{"compound": "orthorhombic Ti2MoAl3", "space_group": "Cmmm", "method": "r2SCAN", "absorption of a small sphere in water (400 to 700 nm) [μm²/μm³]": 14, "absorption of a small sphere in water (700 to 1350 nm) [μm²/μm³]": 5.2}
{"compound": "cubic RuPd7", "space_group": "Fm-3m", "method": "r2SCAN", "absorption of a small sphere in water (400 to 700 nm) [μm²/μm³]": 12, "absorption of a small sphere in water (700 to 1350 nm) [μm²/μm³]": 2.3}
{"compound": "La2RuAgZn", "space_group": "P21/m", "method": "r2SCAN", "absorption of a small sphere in water (400 to 700 nm) [μm²/μm³]": 15, "absorption of a small sphere in water (700 to 1350 nm) [μm²/μm³]": 5.0}
{"compound": "hexagonal Ca3ZnAl3Ge2", "space_group": "P-62m", "method": "r2SCAN", "absorption of a small sphere in water (400 to 700 nm) [μm²/μm³]": 13, "absorption of a small sphere in water (700 to 1350 nm) [μm²/μm³]": 3.2}
{"compound": "CaPtAs", "space_group": "I41md", "method": "r2SCAN", "absorption of a small sphere in water (400 to 700 nm) [μm²/μm³]": 19, "absorption of a small sphere in water (700 to 1350 nm) [μm²/μm³]": 11}
{"compound": "orthorhombic CaIn4", "space_group": "Imma", "method": "r2SCAN", "absorption of a small sphere in water (400 to 700 nm) [μm²/μm³]": 9.8, "absorption of a small sphere in water (700 to 1350 nm) [μm²/μm³]": 1.8}
{"compound": "Li4RuPdGa2", "space_group": "P-4m2", "method": "r2SCAN", "absorption of a small sphere in water (400 to 700 nm) [μm²/μm³]": 22, "absorption of a small sphere in water (700 to 1350 nm) [μm²/μm³]": 4.1}
{"compound": "tetragonal CaRh4Si3", "space_group": "P4/mmm", "method": "r2SCAN", "absorption of a small sphere in water (400 to 700 nm) [μm²/μm³]": 19, "absorption of a small sphere in water (700 to 1350 nm) [μm²/μm³]": 6.6}
{"compound": "tetragonal ordered Hf0.75Ti0.25Ir3", "space_group": "P4/mmm", "method": "r2SCAN", "absorption of a small sphere in water (400 to 700 nm) [μm²/μm³]": 9.2, "absorption of a small sphere in water (700 to 1350 nm) [μm²/μm³]": 5.3}
{"compound": "tetragonal ScPt9In2", "space_group": "P4/mmm", "method": "r2SCAN", "absorption of a small sphere in water (400 to 700 nm) [μm²/μm³]": 11, "absorption of a small sphere in water (700 to 1350 nm) [μm²/μm³]": 4.1}
{"compound": "Ag6GeO4(SO4)", "space_group": "I41/amd", "method": "r2SCAN", "absorption of a small sphere in water (400 to 700 nm) [μm²/μm³]": 6.7, "absorption of a small sphere in water (700 to 1350 nm) [μm²/μm³]": 1.4}
{"compound": "Er5Au2Bi", "space_group": "I4/mcm", "method": "r2SCAN", "absorption of a small sphere in water (400 to 700 nm) [μm²/μm³]": 22, "absorption of a small sphere in water (700 to 1350 nm) [μm²/μm³]": 6.2}
{"compound": "monoclinic Ca2PtAu2", "space_group": "C2/m", "method": "r2SCAN", "absorption of a small sphere in water (400 to 700 nm) [μm²/μm³]": 20, "absorption of a small sphere in water (700 to 1350 nm) [μm²/μm³]": 8.4}
{"compound": "orthorhombic CaMgZn", "space_group": "Cmcm", "method": "r2SCAN", "absorption of a small sphere in water (400 to 700 nm) [μm²/μm³]": 25, "absorption of a small sphere in water (700 to 1350 nm) [μm²/μm³]": 3.8}
{"compound": "orthorhombic Mg5Rh6Ga", "space_group": "Immm", "method": "r2SCAN", "absorption of a small sphere in water (400 to 700 nm) [μm²/μm³]": 23, "absorption of a small sphere in water (700 to 1350 nm) [μm²/μm³]": 6.7}
{"compound": "tetragonal TiNbFe2", "space_group": "P4/mmm", "method": "r2SCAN", "absorption of a small sphere in water (400 to 700 nm) [μm²/μm³]": 11, "absorption of a small sphere in water (700 to 1350 nm) [μm²/μm³]": 4.8}
{"compound": "cubic ordered Ba0.25Sr0.75Au", "space_group": "Im-3m", "method": "r2SCAN", "absorption of a small sphere in water (400 to 700 nm) [μm²/μm³]": 35, "absorption of a small sphere in water (700 to 1350 nm) [μm²/μm³]": 12}
{"compound": "Mg6InGa5", "space_group": "Immm", "method": "r2SCAN", "absorption of a small sphere in water (400 to 700 nm) [μm²/μm³]": 8.1, "absorption of a small sphere in water (700 to 1350 nm) [μm²/μm³]": 2.5}
{"compound": "TiSi2", "space_group": "Pnma", "method": "r2SCAN", "absorption of a small sphere in water (400 to 700 nm) [μm²/μm³]": 10, "absorption of a small sphere in water (700 to 1350 nm) [μm²/μm³]": 3.6}
{"compound": "MgZn2-type ErOs2", "method": "r2SCAN", "absorption of a small sphere in water (400 to 700 nm) [μm²/μm³]": 11, "absorption of a small sphere in water (700 to 1350 nm) [μm²/μm³]": 3.7}
{"compound": "TaPd5Al4", "space_group": "P4/mmm", "method": "r2SCAN", "absorption of a small sphere in water (400 to 700 nm) [μm²/μm³]": 29, "absorption of a small sphere in water (700 to 1350 nm) [μm²/μm³]": 3.9}
{"compound": "monoclinic AgPtBr2F4", "space_group": "C2/m", "method": "r2SCAN", "absorption of a small sphere in water (400 to 700 nm) [μm²/μm³]": 15, "absorption of a small sphere in water (700 to 1350 nm) [μm²/μm³]": 11}
{"compound": "cubic RhIrZnIn", "space_group": "F-43m", "method": "r2SCAN", "absorption of a small sphere in water (400 to 700 nm) [μm²/μm³]": 18, "absorption of a small sphere in water (700 to 1350 nm) [μm²/μm³]": 7.2}
{"compound": "tetragonal CeZn11", "space_group": "I4_1/amd", "method": "r2SCAN", "absorption of a small sphere in water (400 to 700 nm) [μm²/μm³]": 9.1, "absorption of a small sphere in water (700 to 1350 nm) [μm²/μm³]": 3.0}
{"compound": "tetragonal Sr2Pt3Zn4Ga", "space_group": "P-4m2", "method": "r2SCAN", "absorption of a small sphere in water (400 to 700 nm) [μm²/μm³]": 22, "absorption of a small sphere in water (700 to 1350 nm) [μm²/μm³]": 4.9}
{"compound": "tetragonal Sr2MgRh4Ga3", "space_group": "P-4m2", "method": "r2SCAN", "absorption of a small sphere in water (400 to 700 nm) [μm²/μm³]": 20, "absorption of a small sphere in water (700 to 1350 nm) [μm²/μm³]": 5.4}
{"compound": "hexagonal Sc2NiP2", "space_group": "P6_3/mmc", "method": "r2SCAN", "absorption of a small sphere in water (400 to 700 nm) [μm²/μm³]": 14, "absorption of a small sphere in water (700 to 1350 nm) [μm²/μm³]": 6.5}
{"compound": "rhombohedral Ba2RhAg", "space_group": "R3m", "method": "r2SCAN+rVV10", "absorption of a small sphere in water (400 to 700 nm) [μm²/μm³]": 24, "absorption of a small sphere in water (700 to 1350 nm) [μm²/μm³]": 9.8}
{"compound": "hexagonal LaPtBi", "space_group": "P6_3mc", "method": "r2SCAN+rVV10", "absorption of a small sphere in water (400 to 700 nm) [μm²/μm³]": 14, "absorption of a small sphere in water (700 to 1350 nm) [μm²/μm³]": 2.9}
{"compound": "monoclinic Mg5Pd2In5", "space_group": "C2/m", "method": "r2SCAN", "absorption of a small sphere in water (400 to 700 nm) [μm²/μm³]": 12, "absorption of a small sphere in water (700 to 1350 nm) [μm²/μm³]": 2.6}
{"compound": "Ca4Al2N", "space_group": "I41/amd", "method": "r2SCAN", "absorption of a small sphere in water (400 to 700 nm) [μm²/μm³]": 17, "absorption of a small sphere in water (700 to 1350 nm) [μm²/μm³]": 5.3}
{"compound": "rhombohedral CaScMg2Au4", "space_group": "R-3m", "method": "r2SCAN", "absorption of a small sphere in water (400 to 700 nm) [μm²/μm³]": 33, "absorption of a small sphere in water (700 to 1350 nm) [μm²/μm³]": 2.3}